First-principles data

PBEsol run on CdS, sheet finished: nearest-neighbor distance averaged over all atoms = 2.654 Å, vertical height h between the lowest and highest atoms = 3.006 Å, unit cell dimension a = 3.726 Å, average nearest-neighbor distance at the 3-coordinate Cd site = 2.656 Å
PBE run on NbCrN (space group P4/nmm), -1.5% (001) biaxial strain, out-of-plane dimension fixed finished: nearest-neighbor distance averaged over all atoms = 2.064 Å, shortest N–neighbor distance in the first coordination shell = 2.034 Å, d_max from N to its first coordination shell = 2.320 Å
PBEsol run on CsMnF3 (cesium manganese trifluoride) (space group Pm-3m), fixed CsTiF3 cell finished: nearest-neighbor distance averaged over all atoms = 2.309 Å, average nearest-neighbor distance at the 6-coordinate Mn site = 2.133 Å
PBEsol run on PtAgCuAl (space group Pmmm), +2% (001) biaxial strain, out-of-plane dimension fixed finished: nearest-neighbor distance averaged over all atoms = 2.688 Å, shortest Ag–neighbor distance in the first coordination shell = 2.688 Å, d_max from Ag to its first coordination shell = 2.842 Å
PBEsol run on VSSe, two-dimensional crystal, fixed MoSSe cell finished: nearest-neighbor distance averaged over all atoms = 2.376 Å, vertical height h between the lowest and highest atoms = 3.061 Å, average nearest-neighbor distance at the 6-coordinate V site = 2.402 Å
PBEsol run on AgCuO (space group Cmcm), +3% biaxial strain in the (100) plane, other dimensions held finished: nearest-neighbor distance averaged over all atoms = 2.007 Å, shortest O–neighbor distance in the first coordination shell = 1.824 Å, d_max from O to its first coordination shell = 1.824 Å
PBEsol run on ZrTe2 (zirconium ditelluride), two-dimensional crystal, ε_biax = +0.75% in plane finished: nearest-neighbor distance averaged over all atoms = 2.887 Å, vertical height h between the lowest and highest atoms = 3.605 Å, shortest Zr–neighbor distance in the first coordination shell = 2.887 Å, d_max from Zr to its first coordination shell = 2.887 Å
LDA run on Zn2AsBr (space group P3m1), +3% (11-20) biaxial strain, out-of-plane dimension fixed finished: nearest-neighbor distance averaged over all atoms = 2.422 Å, shortest Br–neighbor distance in the first coordination shell = 2.629 Å, d_max from Br to its first coordination shell = 3.152 Å
PBE run on hexagonal FeNiGe, +2.4% (11-20) biaxial strain, out-of-plane dimension fixed finished: nearest-neighbor distance averaged over all atoms = 2.459 Å, shortest Ni–neighbor distance in the first coordination shell = 2.382 Å, d_max from Ni to its first coordination shell = 2.744 Å
PBEsol run on HfWCSi (space group R3m), [1-100] axis strained by +2%, remaining dimensions unchanged finished: nearest-neighbor distance averaged over all atoms = 2.284 Å, shortest Si–neighbor distance in the first coordination shell = 2.614 Å, d_max from Si to its first coordination shell = 2.876 Å
PBE run on ZrSi3O8 (space group R3m), fixed GeSi3O8 cell finished: nearest-neighbor distance averaged over all atoms = 1.593 Å, average nearest-neighbor distance at the 4-coordinate Zr site = 1.860 Å
LDA run on tetragonal CsPb2Cl5 (space group I4/mcm), fixed CsPb2Br5 cell finished: nearest-neighbor distance averaged over all atoms = 2.902 Å, d_avg (Cl site to first-shell neighbours) = 2.913 Å
PBE run on ordered Ga0.75Al0.25As (space group Pmm2) finished: nearest-neighbor distance averaged over all atoms = 2.490 Å, unit cell dimension a = 4.074 Å, lattice constant b = 8.147 Å, cell parameter along the c axis = 5.758 Å, average nearest-neighbor distance at the 4-coordinate Ga site = 2.498 Å
PBEsol run on RbAgO (space group P4/nmm), fixed RbKO cell finished: nearest-neighbor distance averaged over all atoms = 2.204 Å, d_avg (Ag site to first-shell neighbours) = 1.975 Å
PBEsol run on InGaBAs3 (space group P3m1), fixed InGaBP3 cell finished: nearest-neighbor distance averaged over all atoms = 2.214 Å, d_avg (As site to first-shell neighbours) = 2.267 Å
r2SCAN run on Mo3Ru5 (space group Pmm2), +3% (001) biaxial strain, out-of-plane dimension fixed finished: nearest-neighbor distance averaged over all atoms = 2.738 Å, shortest Mo–neighbor distance in the first coordination shell = 2.726 Å, d_max from Mo to its first coordination shell = 2.884 Å